DFT results

rev-vdW-DF2//r²SCAN+rVV10 predicts that the etch step I2(g) → I (on its neighbour I) + I (on the site's own Ge), with the surface's Ge-I parted, which frees I2 (the first reaction of I2 near the Ge-Si back bond of (*Si)GeI3) on Si(111) with one H on each top Si atom (1.15 nm² surface cell) (remark: not checked against measurements) has a reactant adsorption energy before reaction (negative means binding) of -0.58 eV and a reaction energy ΔE_r from the isolated reactants to the product of -0.57 eV.
HSE06 on r²SCAN geometries predicts that an O atom (neighbours Zn at 1.91 Å (which has 3 O), Zn at 1.93 Å (4 O), Zn at 2.07 Å (4 O), In at 2.24 Å (5 O); 2.7 Å from the defect) at an O vacancy (charge +1; the missing O was bonded to 2 In, 1 Ga and 1 Zn; nearest metals Ga at 1.9 Å, Zn at 2.0 Å, In at 2.2 Å, In at 2.3 Å and Ga at 3.7 Å) in a-InGaZnO₄ obtained at a quenching rate of 270 K ps⁻¹ (remark: a learned potential made the glass; it may ionize in a larger cell; this form is never the stable one in HSE06) has an atomic s spin population ρ_s in the PAW sphere of 0.008 electrons and a p contribution to the atom's net spin in its projector augmented-wave (PAW) sphere of 0.023 electrons.
rev-vdW-DF2 gives the dissociation step *CCHCC → *CHC + *C2 on the (10-15) facet of Ru a stretched C–C distance of the dissociating bond in the transition state of 1.90 Å, an abs(ν_imag) at the TS, rigid slab of 532 cm⁻¹, a net atomic Bader charges summed over the adsorbate in the transition state of -1.44 e and a ZPVE correction to the forward barrier height of -0.07 eV.
optB88-vdW on rev-vdW-DF2 geometries gives an ordered monolayer of the aminosilane C12H29NSi (O-H* + R-SiMe2(NMe2) → O-SiMe2R* + HNMe2, R = octyl) on hydroxylated α-quartz SiO₂(0001) (9.7 geminal silanols/nm²) (remark: this kind of calculation missed its lab check) a most favourable monolayer density in terms of energy per molecule (of 1.95, 2.44 and 3.25) of 1.95 molecules/nm².